Calculated properties

| formula | case | functional | bond length from Co to the ligand's carboxyl O [Å] | bond length from Co to the ligand's amine N [Å] | shortest bond length from Co to water [Å] | longest bond length from Co to water [Å] |
|---|---|---|---|---|---|---|
| aqueous [Co(C3H6NO2)(H2O)4]⁺ | octahedral, quartet, ligand bound by 1 amine N and 1 carboxyl O; ligand, in any protonation state: L-alaninate | B3LYP-D4/C-PCM with no outer waters | 2.059 | 2.119 | 2.145 | 2.161 |